First-principles data

Within r2SCAN shifted to the HSE06 gap + SOC, trigonal Cl6 Pb1 Tl1 Y1 [P-31c] is found to have a n(E ⊥ c) at 589 nm of 1.96 and a RI at 589 nm (along c) of 1.90.

cubic Ca1 La7 [Fm-3m] was studied in DFT (r2SCAN), where its unscreened free-electron (Drude) plasma energy equals 2.62 eV, its position of the lowest plasmon resonance equals 9.21 eV, its plasmonic quality factor −ε_1/ε_2 at 633 nm equals 0.78, its solar absorptance at zero transmittance equals 27 %, its luminous transmittance of a 10 nm thick film equals 23 % and its mean interband ε″ (800–2500 nm) equals 63.

Within DFT (r2SCAN), orthorhombic Ca1 In1 Rh1 [Pnma] is found to have a V_zz at the In nucleus of -6.37 ×10²¹ V/m², an electric field gradient asymmetry η at the indium nucleus of 0.30, an In quadrupolar coupling magnitude of 119 MHz and a highest pure quadrupole resonance frequency of indium of 19.7 MHz.

monoclinic C2H12CuN8O8 [C2/c] was studied in r2SCAN+rVV10 shifted to the HSE06 gap, where its n (E ∥ b, λ = 589 nm) equals 1.76, its n(589 nm) nearly ⊥ bc equals 1.89 and its refractive index (589 nm, 5° from c) equals 1.92.